Q: What does DFT-PBEsol give for TiN(001)/a-HfO2/TiN(001) stack with 5.2 excess O nm⁻² and an interstitial Cl (2.3 Å from the electrode's outer plane at interface 1, 8.6×10¹³ per cm²) (remark: one site in one model; the defect moves or rebonds away from this site)?
A: The electron transfer to the electrode from the defect (QTAIM/Bader), number of electrons is -0.61 and the QTAIM atomic charge of Cl is -0.65 e.